First-principles data

According to HSE06 on r2SCAN+rVV10 geometries, N dopant on the O site at the 180° (100) domain wall in orthorhombic Pca2_1 HfO$_2$ (with the tetragonal pattern reversed and the polar layers in register, charge -1, defect at (0.25, 0.25, 0.25) of the non-polar parent's cell, 4-fold O site, one defect per 51 Å² of wall, wall moving with oxygen crossing the cation plane) (remark: not checked against measurements) has a barrier for the same area of wall without the defect of 0.097 eV. According to r2SCAN ΔSCF on r2SCAN+rVV10 geometries, a surface Ti atom (bonded to H and 8 Si, and to Ge of the adsorbate; level with the adsorbate-free surface's top heavy atom; one of 2 alike) beside intact adsorbed GeH4 on bare (001) surface of C54-TiSi$_2$ (adsorbed at a surface density of 0.64 × 10¹⁴ per cm²) (remark: its lab check passed, but had no case like this; the thin slab distorts; the surface is metastable, as it has a lower form; partly dissociated, with a bond stretched by over 18%; its calibration, in a metal, may not carry over; at best metastable, as a reacted form is lower) has a core-level Ti 2p3/2 binding energy (from the Fermi level, calibrated to one measured line) of 453.98 eV. At the rev-vdW-DF2 level, the band of the bend of SiH bonded to two Cl and Si (the higher in wavenumber of 2 such; one mode per cell) at the reacting site after the step SiH2Cl2(g) → SiHCl2* + H* (at the two atoms of one dimer (bare Si and bare Si)) on clean Si0.5Ge0.5(001)-2×1 (lateral cell size 2.5 nm²) (remark: not checked against measurements; the product may have lower forms) shows an infrared intensity (per cell, field normal to the surface) of 1.1 km/mol. At the r²SCAN level, an O atom (bonded to 1 In, 1 Ga and 1 Zn at 1.86 to 2.09 Å) in underdense amorphous InGaZnO$_4$ of density 5.24 g/cm³ (quenched structure 5, no defects) (remark: such values missed their lab check; a learned potential made the glass) shows a quadrupole coupling C_Q of ¹⁷O of 5.89 MHz and a field-gradient asymmetry η of 0.26. According to RPBE on r2SCAN geometries, an La atom inserted into amorphous WN (seeded in the largest open-volume sites and relaxed, site-averaged) (remark: not checked against measurements; a learned potential made the glass) has a solution energy (against bulk La) of -1.23 eV. According to RPBE-D3//r2SCAN+rVV10, PH$_3$ adsorbed on the clean m-HfO$_2$($\bar{1}$11) surface (non-dissociative adsorption, θ = 0.76 nm⁻²) (remark: not checked against measurements) has an adsorption energy (negative if bound) of -0.65 eV. At the HSE06 on r2SCAN geometries level, the four-layer cubic inclusion on (0001) in hexagonal As1 Ga1 in P6$_3$mc, #186 (both interfaces combined, period 59 Å) (remark: not checked against measurements) shows a computed band gap without the fault of 1.354 eV. According to HSE, an O vacancy in amorphous In-Zn oxide (In:Zn = 2:1) (168-atom sample no. 2) (remark: a learned potential made the glass; not checked against measurements) has a long-range migration barrier from the deepest site (charge +2) of 1.11 eV.